Compound & Space group & Functional & Single-axis rms displacement u$_{rms}$ (Mg, 0 K) [Å] & Single-axis rms displacement u$_{rms}$ (Zn, 0 K) [Å] \\
\hline
MgZnSe2 & Pmn21 & r2SCAN+rVV10 & 0.060 & 0.049 \\